compound	space group	system	functional	result
Cd1 Pb1 Se3 Sn1	P2_1/m, No. 11	-	mBJ	harmonic mean of the directional hole effective masses 0.527 m₀
Ba2 Cu1 O3	Immm, No. 71	uniaxial strain ε = -1.2% along [010]	DFT (r2SCAN)	average volume per atom 16.9 Å³/atom